First-principles data

| formula | space group | case | method | bulk modulus [GPa] | experimental value |
|---|---|---|---|---|---|
| NbSiC2 | P-4m2 | - | DFT-PBEsol | 209 | - |
| hcp scandium | - | - | DFT-PBEsol | 57 | bulk modulus 56.7 GPa (298 K) |
| cubic ScAg<sub>2</sub>Al | Fm-3m | - | DFT-PBEsol | 107 | - |
| trigonal TaNbC<sub>2</sub> | P-3m1 | - | MACE-MPA-0 (machine-learned potential) | 326 | - |
| alpha-lithium gallate | - | - | PET-OMAD-S (machine-learned potential) | 131 | - |
| fluorite-type strontium chloride | Fm-3m | under 1.5 GPa | PET-OMAD-S (machine-learned potential) | 45 | SrCl2 (Fm-3m) at ambient pressure: bulk modulus 36.2 GPa |
| half-Heusler TiPtGe | F-43m | at 12 GPa | PET-OMAD-S (machine-learned potential) | 216 | - |
| rock-salt lithium iodide | - | - | PET-OMAD-S (machine-learned potential) | 22 | bulk modulus 18.83 GPa (rock salt, single crystal, from stiffness constants) |
| BaAuSb | P63/mmc | - | PET-OMAD-S (machine-learned potential) | 49 | - |
| half-Heusler MgNiSb | - | - | DFT-PBEsol | 93 | - |
| trigonal TiSiC<sub>2</sub> | P3m1 | - | DFT-PBEsol | 180 | - |
| hexagonal TaMo<sub>3</sub>N<sub>4</sub> | P-6m2 | - | MACE-MPA-0 (machine-learned potential) | 392 | - |